Calculated properties

## monoclinic HfO2 (space group P21/c), Al on Hf's site next to W on Hf's site, charge +1
r2SCAN results
remark: such values missed their lab check
O 1s initial-state CLS (binding-energy scale, perfect-crystal reference) of one atom at a distance of 1.0 Å from the defect centre: 0.84 eV
O 1s initial-state CLS (binding-energy scale, perfect-crystal reference) of one atom at a distance of 1.7 Å from the defect centre: 0.67 eV
O 1s initial-state CLS (binding-energy scale, perfect-crystal reference) of one atom at a distance of 2.3 Å from the defect centre: -0.06 eV
O 1s initial-state CLS (binding-energy scale, perfect-crystal reference) of one atom at a distance of 2.5 Å from the defect centre: 1.46 eV
O 1s initial-state CLS (binding-energy scale, perfect-crystal reference) of one atom at a distance of 2.6 Å from the defect centre: -0.13 eV
O 1s binding energy shift from the defect-free crystal in the initial-state approximation, for one atom 2.9 Å from the defect centre (lower value of 2 site types at this distance): -0.13 eV